SrPtAs (P63/mmc, no. 194) | PET-OMat-S (machine-learned potential) | formation energy: -1.00 eV/atom
AlCo3 (Pm-3m) | optB88-vdW | formation energy: -0.19 eV/atom
BeGeAs2 (R3m, no. 160) | SevenNet-l3i5 (machine-learned potential) | formation energy: -0.15 eV/atom
SnSiO4 (C2) | PBE+D3(BJ) | formation energy: -2.06 eV/atom
HfScW2V2 (Imm2) | SCAN (remark: doubtful: it includes the strain energy of another functional's geometry) | formation energy: 0.02 eV/atom
Sn2Ge3Se2S3 (Cm, no. 8) | SevenNet-l3i5 (machine-learned potential) | formation energy: -0.31 eV/atom
ilmenite-type NaNbO3 | r2SCAN (remark: doubtful: it includes the strain energy of another functional's geometry) | formation energy: -2.66 eV/atom; vs measured: NaNbO3 (Pbcm): formation enthalpy -1315.9 kJ/mol (298 K)
TiNbGe4 (F222, no. 22) | r2SCAN | formation energy: -0.36 eV/atom
YNbO4 (P2/c, no. 13) | PBE (remark: doubtful: it includes the strain energy of another functional's geometry) | formation energy: -3.20 eV/atom
Al2InGa5As8 (Cm, no. 8) | MACE-MPA-0 (machine-learned potential) | formation energy: -0.36 eV/atom
ScSb3Se2Te4 (Pm, no. 6) | PET-MAD-S 1.6+D3(BJ) (machine-learned potential) | formation energy: -0.57 eV/atom
SrMgAlTaO6 (F-43m, no. 216) | RPBE (remark: doubtful: it includes the strain energy of another functional's geometry) | formation energy: -2.54 eV/atom